Computed values

2H-MoS2 (P63/mmc) with Nb on 2% of the Mo sites (3.7×10²⁰ cm⁻³), bulk layered crystal, periodic array of neutral dopants, at the undoped r2SCAN+rVV10 lattice, no spin-orbit coupling / LAK on r2SCAN+rVV10 geometries (remark: not checked against measurements) / Fermi velocity relative to that of the undoped band, corrected for supercell zone folding: 0.98 / fraction of spectral weight remaining in the unfolded band at the Fermi surface (FS): 88 % / Nb band character at E_F: 3.3 % / projection of the pristine host band onto the atom the dopant replaces, at the Fermi surface: 1.4 %
free pair of neutral helium and rubidium atoms, lowest of the calculated electronic states / scalar-relativistic r2SCAN / highest occupied one-electron energy level at an internuclear separation of 0.07 Å: -3.75 eV / highest occupied one-electron energy level at an internuclear separation of 0.1 Å: -3.70 eV / highest occupied one-electron energy level at an internuclear separation of 0.125 Å: -3.63 eV / highest occupied one-electron energy level at an internuclear separation of 0.15 Å: -3.53 eV / highest occupied one-electron energy level at an internuclear separation of 0.2 Å: -3.53 eV / highest occupied one-electron energy level at an internuclear separation of 0.25 Å: -3.60 eV